a free-standing (10-10) film of 6 cation layers cut from wurtzite (P63mc) AlN, 3×2 cell, bare, doped with 1 Y for Al per 92 Å² cell, dopants in the outermost cation layer | r2SCAN+rVV10 (remark: this method missed its lab check) | ΔE_seg of Y from the middle of the slab (favorable if < 0): -2.350 eV per Y